First-principles data

## vapor-phase Mo(CO)2(PF3) splitting into neutral Mo(CO)2 and PF3 fragments
B2GP-PLYP-D3(BJ)//ωB97X-D3(BJ) results
remark: not checked against measurements; a ground state's spin is unsure
bond dissociation energy (BDE) at 0 K: 2.69 eV

## gas-phase dissociation Al(OEt)3 → Al(OEt)2 + OEt
PBE0-D3(BJ)//ωB97X-D3(BJ) results
remark: not checked against measurements; a structure keeps a stray imaginary mode
bond dissociation energy (BDE) at 0 K: 4.59 eV